Calculated properties

1. Zr6MnPb2 [P-62m, no. 189]: r2SCAN meta-GGA atomic volume 22.1 Å^3/atom
2. RaAs2O6 [P-31m, no. 162]: HSE06 hybrid DFT atomic volume 13.9 Å^3/atom